Computed values

Q: What does r2SCAN+rVV10 give for P63/mmc Ti(0001) on I41/amd BaCu2O2(100)?
A: The shortest nearest-neighbor distance across the interface is 1.91 Å and the interfacial dipole energy is 2.58 eV.

Task: estimate the r2SCAN+rVV10 result for cubic NbN(100) on a WS2(0001) substrate.
Answer: shortest nearest-neighbor distance across the interface 2.80 Å and interfacial dipole energy -1.06 eV

Q: What does r2SCAN+rVV10 give for Zr5Si3(0001) on a trigonal Pr2O3(0001) substrate?
A: The shortest nearest-neighbor distance across the interface is 2.06 Å and the interfacial dipole energy is 0.917 eV.

Q: What does r2SCAN+rVV10 give for Fm-3m Pb(100) on I-42d AgAlSe2(101)?
A: The shortest nearest-neighbor distance across the interface is 2.89 Å and the interfacial dipole energy is -0.907 eV.

Q: What does r2SCAN+rVV10 give for MoSi2(110) on a Ga2Se3(010) substrate?
A: The shortest nearest-neighbor distance across the interface is 2.44 Å and the interfacial dipole energy is -0.525 eV.

Q: What does r2SCAN+rVV10 give for Pt2Si(101) on a GeF2(101) substrate?
A: The shortest nearest-neighbor distance across the interface is 2.34 Å and the interfacial dipole energy is 1.26 eV.

Q: What does r2SCAN+rVV10 give for W5Si3(110) on a monoclinic HfO2(10-1) substrate?
A: The shortest nearest-neighbor distance across the interface is 1.89 Å and the interfacial dipole energy is 0.804 eV.

Q: What does r2SCAN+rVV10 give for LaH2(110) on a MgAl2O4(100) substrate, fit 2?
A: The shortest nearest-neighbor distance across the interface is 1.83 Å.

Q: What does r2SCAN+rVV10 give for Ni3S2(01-12) on a GaAs(110) substrate?
A: The shortest nearest-neighbor distance across the interface is 2.30 Å and the interfacial dipole energy is -0.188 eV.

Task: estimate the r2SCAN+rVV10 result for P-3m1 PtTe2(0001) on P-4m2 AlInAs2(100) [zincblende (110)].
Answer: shortest nearest-neighbor distance across the interface 2.73 Å and interfacial dipole energy -0.130 eV

Q: What does r2SCAN+rVV10 give for tetragonal BaTiO3(100) on a CuInTe2(001) substrate?
A: The shortest nearest-neighbor distance across the interface is 2.17 Å.

Task: estimate the r2SCAN+rVV10 result for Zr2InN(0001) on an InP(110) substrate.
Answer: shortest nearest-neighbor distance across the interface 2.58 Å and interfacial dipole energy 0.297 eV

Q: What does r2SCAN+rVV10 give for Cu(111) on a Ga2AsP(100) [zincblende (110)] substrate, fit 3?
A: The shortest nearest-neighbor distance across the interface is 2.24 Å and the interfacial dipole energy is 0.0920 eV.

Task: estimate the r2SCAN+rVV10 result for NdHg(110) on an In4Sn3O12(100) substrate.
Answer: shortest nearest-neighbor distance across the interface 2.20 Å and interfacial dipole energy -1.02 eV

Task: estimate the r2SCAN+rVV10 result for Mg(10-10) on a Cu3PSe4(110) substrate.
Answer: shortest nearest-neighbor distance across the interface 2.58 Å and interfacial dipole energy -0.846 eV

Task: estimate the r2SCAN+rVV10 result for Nb3Sn(100) on a CuAlTe2(001) substrate.
Answer: shortest nearest-neighbor distance across the interface 2.63 Å